[PET-OMAD-S+D3(BJ) (machine-learned potential)] Y₃AlO₆ in Cm, at 4 GPa: volume per atom = 13.1 Å3/atom
[PET-OMAD-S (machine-learned potential)] PdSi in P6₃/mmc: bulk modulus B = 158 GPa
[PET-OMAD-S (machine-learned potential)] Ga₄P₂SbAs in Cm, -2.4% biaxial strain in the (001) plane: volume per atom = 22.0 Å3/atom
[DFT-r2SCAN] ZrSnS₂Se₂ in P-3m1 (remark: doubtful: it includes the strain energy of another functional's geometry): formation energy per atom = -1.03 eV atom⁻¹
[DFT-PBEsol] Mn₂FeNi in P4/mmm, -2.25% biaxial strain in the (100) plane, other dimensions held (remark: doubtful): strain energy per atom = 14.99 meV per atom
[PBE+D3(BJ)] WSeTe in P6₃mc, +1.5% biaxial strain in the (0001) plane, other dimensions held (remark: doubtful): mean high-frequency relative permittivity = 14.95
[PET-OMAD-S+D3(BJ) (machine-learned potential)] MgSnO₂ in Imma, -3.6% uniaxial strain along [010], other dimensions held: strain energy per atom = 14.64 meV per atom, stress along the uniaxial loading direction (positive for tension) = -8.440 GPa
[PBE0@PBE] Pb2SnI6 in P3m1, +1.5% biaxial strain in the (0001) plane: calculated E_g^dir = 3.271 eV
[PET-OMAD-S (machine-learned potential)] Sn5Si9 in R3m: lowest Γ-point phonon frequency excluding acoustic modes (imaginary reported as negative) = 28.70 cm^-1
[RPBE] CSi₇ in Pmm2: calculated E_g = 0.00 eV
[PBE+D3(BJ)] SnSe₂, two-dimensional crystal, on the lattice of SnS2: IP = 5.47 eV
[DFT-PBEsol] rock-salt NaI, -4.5% uniaxial strain along [111]: electron effective mass m* = 0.26 m_e
[DFT-HSE06] Bi2O2ClBr, sheet: IP = 7.92 eV
[vdW-DF-C09] WS₃ in Pm-3m (remark: doubtful: it includes the strain energy of another functional's geometry): relative energy E_rel (reference: P4/nmm structure) = 21.87 meV per atom
[mBJ] CsRbPb₂I₆ in P4/mmm: electron effective mass m* = 0.20 m_e
[DFT-r2SCAN] SrV₂ in P4₃32 (remark: not the ground state): total magnetic moment per atom = 0.74 μB per atom